Calculations on anatase TiO2 with 2 Al for Ti and 1 O vacancy in 8 formula units (lowest arrangement found, stress-free, space group P-1) with r²SCAN+rVV10 (remark: not checked against measurements; the anatase cell is partly reconstructed; a lower form of the anatase cell exists) yield a mean bond length of Al of 1.819 Å, an effective coordination number of Al of 4.8, a mean bond length of Ti of 1.931 Å and an effective coordination number of Ti of 5.4.